Computed values

r²SCAN run on non-crystalline InGaZnO4, Ga atom (bonded to 5 O; 3.78 Å from the defect) at an O vacancy (charge +2; the missing O was bonded to 2 In and 1 Zn; nearest metals Zn at 2.1 Å, In at 2.2 Å, In at 2.4 Å, Ga at 3.1 Å and Ga at 3.4 Å) (remark: such values missed their lab check; a learned potential made the glass) finished: quadrupole coupling C_Q of ⁷¹Ga = 21.2 MHz, field-gradient asymmetry η = 0.22